DFT results

Task: estimate the vdW-DF-cx result for a neutral vacant cadmium site in H2CdGeO4 (space group Pm) (32-site supercell, all Δμ = 0 relative to the elemental phases) (remark: doubtful: it includes the strain energy of another functional's geometry).
Answer: formation energy 4.7 eV

Q: What does PET-OMat-S (machine-learned potential) give for a neutral Cd vacancy in a sheet of CdNiTiTe4 (28-atom cell, from the pure elements)?
A: The formation energy is 0.5 eV.

Q: What does PBEsol give for a neutral vacant carbon site (next to 3 Nb and 3 Zr) in Zr3NbC4 (space group R-3m) (32-site supercell, all Δμ = 0 relative to the elemental phases)?
A: The formation energy is 1.0 eV.

Q: What does PBEsol give for a neutral vacant vanadium site in TiVGe2Si2 (space group F222) (36-site supercell, all Δμ = 0 relative to the elemental phases)?
A: The formation energy is 2.8 eV.

Task: estimate the PET-OMat-S (machine-learned potential) result for a neutral Ir vacancy in IrCoSi2 (space group P21) (32-atom cell, from the pure elements).
Answer: formation energy 1.2 eV

Task: estimate the PBEsol result for a neutral vacant iron site in TiFe (space group Pm-3m) (32-atom supercell, Ti-rich conditions) (remark: doubtful: it includes the strain energy of another functional's geometry).
Answer: formation energy 1.1 eV

Task: estimate the SevenNet-0 (machine-learned potential) result for neutral interstitial lithium in TaTi2SnSe8 (space group P2/m) (24-site supercell, all Δμ = 0 relative to the elemental phases) (remark: doubtful: it includes the strain energy of another functional's geometry).
Answer: formation energy -1.5 eV

Q: What does PBE+D3(BJ) give for neutral interstitial fluorine in GeSi5N8 (space group Pm) (28-site supercell, all Δμ = 0 relative to the elemental phases) (remark: doubtful: it includes the strain energy of another functional's geometry)?
A: The formation energy is -0.8 eV.